Q: What does PET-MAD-S 1.6+D3(BJ) (machine-learned potential) give for ordered K₀.₇₅Rb₀.₂₅Br (No. 65)?
A: The atomic volume is 36.4 Å³/atom.

Q: What does PET-OMat-S (machine-learned potential) give for the Nb-V-Ag compound NbVAg₈ (No. 65)?
A: The E_f is 0.15 eV per atom.

Task: estimate the hybrid DFT (HSE06) result for TiRuAs (P-62m).
Answer: computed band gap 0.00 eV

Q: What does DFT-PBEsol give for AuInSTe (No. 24)?
A: The E_f is -0.20 eV per atom.

Task: estimate the rSCAN result for Zn₆S₃Se₂Te (No. 156).
Answer: computed band gap 0.73 eV

Task: estimate the DFT (r2SCAN) result for the Ba-Cd-In compound BaCdIn₃ (No. 119) (-2% axial strain in the [100] direction).
Answer: computed band gap 0.00 eV

Q: What does r²SCAN-L give for BeMg2CdTe4 (Cm)?
A: The atomic volume is 30.8 Å³/atom.

Task: estimate the DFT-PBEsol result for RbYSTe (No. 160).
Answer: harmonic mean of the directional hole effective masses 0.384 m0, Voigt–Reuss–Hill shear modulus 22.84 GPa, aggregate Young's modulus Y (VRH) 56.94 GPa, c11 71.03 GPa and c12 20.09 GPa

Task: estimate the MACE-MPA-0 (machine-learned potential) result for the Be-Cu compound Be₅Cu (No. 216) (remark: without LO-TO splitting).
Answer: highest-frequency Γ mode without LO–TO splitting 860 cm⁻¹

Q: What does LDA (VWN) give for the silver zinc indium selenide AgZn₂InSe₄ (No. 121)?
A: The computed band gap is 0.26 eV.

Task: estimate the DFT (LDA) result for the iron ruthenium silicide Fe₃RuSi₄ (No. 229).
Answer: E_f -0.63 eV per atom

Task: estimate the hybrid DFT (HSE06) result for TaNiGe2 (P4/mmm).
Answer: atomic volume 14.5 Å³/atom